Simulation summary

| crystal | symmetry | case | theory | remark | result | measured |
|---|---|---|---|---|---|---|
| HfTa5C6 | P-3m1, trigonal | - | PET-OMAD-S (machine-learned potential) | - | lowest optical phonon at the zone centre (negative if imaginary) 71.63 cm⁻¹ | - |
| SrMgH4 | Cmc21, orthorhombic | - | DFT-PBE | - | volume 13 Å³ per atom | - |
| Mo2SeS3 | - | 2D slab, ε_xx = +1.6%, other strain components zero, x ∥ shortest lattice vector | PW91 | doubtful | hole mass (harmonic mean over directions) 0.578 m_e | - |
| Pb2BeSn2Te5 | P4mm, tetragonal | - | DFT (r2SCAN) | - | formation energy 0.0 eV per atom | - |
| In3GaN4 | P3m1, trigonal | - | DFT (r2SCAN) | doubtful: it includes the strain energy of another functional's geometry | energy relative to the Pm structure 20.40 meV/atom | - |
| CuAl2O4 spinel | - | - | DFT-PBEsol | doubtful | density of states within about 0.4 eV of the Fermi level 0.448 states/eV per atom; spin polarisation near the Fermi level -76.07 % | - |
| ZnMnSeS | P3m1, trigonal | under biaxial strain of -1.6% in the (0001) plane | DFT-PBE | - | largest spin moment on one atom 4.248 μB; energy relative to the unstrained cell 4.036 meV/atom; mean in-plane stress, positive in tension -1.615 GPa | - |
| La2CdSn | Amm2, orthorhombic | - | DFT (r2SCAN) | - | density of states within about 0.2 eV of the Fermi level 1.165 states/eV per atom; mean Fermi velocity 1.856 10⁵ m/s | - |
| FeSbSe4 | P-6m2, hexagonal | - | rev-vdW-DF2 | - | formation energy 0.0 eV per atom | - |
| HfWCSi | R3m, rhombohedral | - | WC | - | density of states within about 0.2 eV of the Fermi level 0.399 states/eV per atom; mean Fermi velocity 3.891 10⁵ m/s | - |
| Pt4Au3 | R3m, rhombohedral | - | DFT (LDA) | - | density of states within about 0.2 eV of the Fermi level 0.939 states/eV per atom | - |
| MgSnO2 | P21/m | +2.4% shear strain between [001] and [010] | PET-MAD-S 1.6+D3(BJ) (machine-learned potential) | - | energy relative to the unstrained cell 1.905 meV/atom; shear stress 1.568 GPa | - |
| CdZnTe2 | P3m1 | - | DFT-PBEsol | - | bulk modulus 45 GPa | - |
| WMoS2Se2 | P3m1, trigonal | under biaxial strain of -2% in the (0001) plane | PBE+D3(BJ) | - | energy relative to the unstrained cell 12.45 meV/atom; mean in-plane stress, positive in tension -5.569 GPa | - |
| NaCoO2 | Pmmn, orthorhombic | - | DFT (r2SCAN) | doubtful: it includes the strain energy of another functional's geometry | energy relative to the R-3m structure 186.4 meV/atom | - |
| Ga3Al3N3As2P | P31m | -3.6% biaxial strain in the (0001) plane | PET-OMat-S (machine-learned potential) | - | energy relative to the unstrained cell 22.15 meV/atom; mean in-plane stress, positive in tension -6.189 GPa | - |
| TiO2-II | - | uniaxial [001] strain of +1.6% | Buckingham (force field) | without LO-TO splitting | highest zone-center phonon 841 cm⁻¹ | unstrained TiO2 (rutile, P42/mnm): highest zone-centre phonon 826 cm⁻¹ (B2g, highest Raman-active mode) |
| KLaTi2O6 | Amm2, orthorhombic | +1.12% shear, axes [100] and [001] | PBEsol+U | doubtful | hole mass (harmonic mean over directions) 1.226 m_e | - |
| lacunar spinel Mo4AlS8 | F-43m, cubic | - | hybrid DFT (HSE06) | - | magnetic moment 0.1 μB per atom | - |
| Ta2MoRu3Si3 | Amm2 | - | PET-OMAD-S (machine-learned potential) | - | volume 14 Å³ per atom | - |
| Ti4IrPd3 | P4/mmm, tetragonal | - | DFT-PBE | - | volume 16 Å³ per atom | - |
| ScHfMn4 | F-43m | - | DFT-PBEsol | - | volume 14 Å³ per atom | - |
| GdAg3B | Pm-3m | on the lattice of GdRh3B | revPBE | - | magnetic moment 1.5 μB per atom | - |
| Mo3ReS8 | Imm2, orthorhombic | - | GFN1-xTB (tight binding) | doubtful: it relaxed to a cell whose proportions differ from the given one's by over 8% | density of states within about 0.4 eV of the Fermi level 0.229 states/eV per atom | - |